Simulation summary

compound; system; theory; remark; initial-state zinc 1s core-electron binding energy minus its mean value in the film without defects [eV]; initial-state ΔBE(Zn 1s) vs. the same atom without the defect [eV]
non-crystalline InGaZnO4; "Zn atom (bonded to 5 O; to 4 O without the defect; 3.44 Å from the defect) at interstitial H (charge +1; as a hydroxyl; nearest metals Ga at 2.4 Å, Zn at 2.6 Å, Ga at 2.6 Å, Ga at 3.1 Å and Zn at 3.1 Å)"; DFT-r2SCAN; "not checked against measurements; a learned potential made the glass; without the cell's charged background, about 0.2 eV higher per unit of positive charge; with the core hole its sign may differ"; 0.25; -0.19
amorphous In-Zn oxide (In:Zn = 1:1); "Zn atom (bonded to 4 O; 3.95 Å from the defect) at an O vacancy holding one H (charge +1; as H on metal; the missing O was bonded to 3 In and 1 Zn; nearest metals In at 2.0 Å, In at 2.3 Å, In at 2.5 Å, Zn at 2.6 Å and Zn at 2.6 Å)"; DFT-r2SCAN; "not checked against measurements; a learned potential made the glass; without the cell's charged background, about 0.2 eV higher per unit of positive charge; with the core hole its sign may differ"; -0.21; -0.11
amorphous In-Ga-Zn oxide (In:Ga:Zn = 2:1:2); "Zn atom (with a share of the trapped electrons; neighbours O at 1.94, 1.99 and 2.17 Å; nearest metal In at 2.54 Å; 3.84 Å from the defect) at interstitial H (charge -1; as a hydroxyl; nearest metals Zn at 2.4 Å, In at 2.5 Å, Zn at 2.7 Å, Zn at 2.7 Å and In at 2.9 Å)"; DFT-r2SCAN; "not checked against measurements; a learned potential made the glass; metals trap two of the electrons, and in HSE06 such forms are almost never as stable as charge +1; includes a lasting rearrangement of the glass; without the cell's charged background, about 0.2 eV higher per unit of positive charge; with the core hole its sign may differ"; 0.58; 0.56
amorphous In-Ga-Zn-O (In:Ga:Zn = 5:1:6); "Zn atom (bonded to 4 O; 3.78 Å from the defect) at an O vacancy holding one H (charge -1; as H on metal; the missing O was bonded to 2 In and 2 Zn; nearest metals Zn at 1.9 Å, In at 2.1 Å, In at 2.1 Å, Zn at 2.5 Å and In at 3.2 Å)"; DFT-r2SCAN; "not checked against measurements; a learned potential made the glass; it may ionize in a larger cell; metals trap two of the electrons, and in HSE06 such forms are almost never as stable as charge +1; without the cell's charged background, about 0.2 eV higher per unit of positive charge; with the core hole its sign may differ"; -0.28; 0.39
amorphous In-Ga-Zn-O (In:Ga:Zn = 2:1:1); "Zn atom (bonded to 4 O; 3.01 Å from the defect) at interstitial H (charge +1; as a hydroxyl; nearest metals Ga at 2.4 Å, In at 2.5 Å, Zn at 2.6 Å, In at 2.6 Å and Zn at 3.0 Å)"; DFT-r2SCAN; "not checked against measurements; a learned potential made the glass; without the cell's charged background, about 0.2 eV higher per unit of positive charge; with the core hole its sign may differ"; -0.21; 0.03
amorphous In-Ga-Zn-O (In:Ga:Zn = 1:3:6); "Zn atom (bonded to 4 O; to 5 O without the defect; 2.50 Å from the defect) at an O vacancy (charge +2; the missing O was bonded to 1 Ga and 3 Zn; nearest metals Zn at 2.0 Å, Zn at 2.5 Å, Zn at 2.7 Å, Ga at 2.8 Å and Ga at 3.1 Å)"; DFT-r2SCAN; "not checked against measurements; a learned potential made the glass; includes a lasting rearrangement of the glass; without the cell's charged background, about 0.2 eV higher per unit of positive charge; with the core hole its sign may differ"; 0.37; 0.08
amorphous indium-zinc oxide (2:1 In:Zn); "Zn atom (neighbours O at 1.94, 1.95 and 1.97 Å; H at 1.78 Å; nearest metal Zn at 2.97 Å; 1.78 Å from the defect) at an O vacancy holding two H (charge 0; as two H on metals; the missing O was bonded to 2 In and 2 Zn; nearest metals In at 2.1 Å, Zn at 2.2 Å, Zn at 2.3 Å, In at 2.3 Å and Zn at 3.3 Å)"; DFT-r2SCAN; "not checked against measurements; a learned potential made the glass; with the core hole its sign may differ"; 0.48; 0.57
amorphous In-Ga-Zn-O (In:Ga:Zn = 1:2:1); "Zn atom (bonded to 3 O; to 4 O without the defect; 1.59 Å from the defect) at an O vacancy (charge 0; the missing O was bonded to 2 Ga and 1 Zn; nearest metals Zn at 1.6 Å, Ga at 1.6 Å, Ga at 1.6 Å, Ga at 3.1 Å and Ga at 3.3 Å)"; DFT-r2SCAN; "not checked against measurements; a learned potential made the glass; with the core hole its sign may differ"; 1.02; 1.19